Calculations on tetragonal FeRh₃Al₂(101) (P4/mmm, #123) (film 11.2 angstroms in thickness) with N12 (remark: doubtful: it includes the strain energy of another functional's geometry) yield a surface energy γ of 2.64 J/m². With PET-OMAD-S (machine-learned potential), we obtain for the (11-20) surface of Mg4Pd3Au (R-3m) (4.5 Å film) a surface energy γ of 1.05 J/m². With r²SCAN+rVV10, we obtain for monoclinic MgHf₂S₄(001) (C2/m, #12) (film 5.5 angstroms in thickness) (remark: doubtful: it includes the strain energy of another functional's geometry) a surface energy γ of 1.89 J/m². With r2SCAN, we obtain for tetragonal Hf₄NiSi(101) (P4/mcc, #124) (film 4.0 angstroms in thickness) a surface energy γ of 2.07 J/m². Calculations on rhombohedral Mg₄RhPd₂Au(112̄0) (R3̄m, #166) (film 6.7 angstroms in thickness) with PBEsol yield a surface energy γ of 1.28 J/m². With Stillinger-Weber (force field), we obtain for orthorhombic Cd₂ZnSe₃(110) (Cmc2₁, #36) (film 12.3 angstroms in thickness) a surface energy γ of 0.80 J/m². With PET-MAD-S 1.6 (machine-learned potential), we obtain for hexagonal HfTiPd₄Al₂(112̄0) (P6̄m2, #187) (film 8.4 angstroms in thickness) a surface energy γ of 1.92 J/m². With PET-OMAD-S (machine-learned potential), we obtain for the (110) surface of Na3BrI2 (I4/mmm) (9.4 Å film) a surface energy γ of 0.11 J/m². Calculations on orthorhombic Hf₂ZrCN₂(100) (Immm, #71) (film 9.7 angstroms in thickness) with PBEsol yield a surface energy γ of 3.28 J/m². With LDA+U, we obtain for monoclinic SrGeV₂O₈(100) (C2/m, #12) (film 8.4 angstroms in thickness) (remark: doubtful: it includes the strain energy of another functional's geometry) a surface energy γ of 1.93 J/m². Calculations on monoclinic In₄AsSb₃(010) (C2/m, #12) (film 8.3 angstroms in thickness) with PET-OMat-S (machine-learned potential) yield a surface energy γ of 0.34 J/m². Calculations on the (100) surface of Co4PtNi8 (C2/m) (7.8 Å film) with PET-OMat-S (machine-learned potential) yield a surface energy γ of 2.44 J/m². Calculations on monoclinic Mg₂Cd₂STe₃(010) (Cm, #8) (film 6.7 angstroms in thickness) with HISS (remark: doubtful: it includes the strain energy of another functional's geometry) yield a surface energy γ of 0.37 J/m². Calculations on the (010) surface of CsRbO2Cl (Cm) (4.9 Å film) with LDA (remark: doubtful: it includes the strain energy of another functional's geometry) yield a surface energy γ of 0.26 J/m². Calculations on rhombohedral BaSnO₃(112̄0) (R3̄, #148) (film 8.5 angstroms in thickness) with PBEsol yield a surface energy γ of 0.74 J/m². With PBEsol+D3(BJ), we obtain for the (100) surface of AgCuAl2Te4 (I-42m) (12.1 Å film) (remark: doubtful: it includes the strain energy of another functional's geometry) a surface energy γ of 1.16 J/m².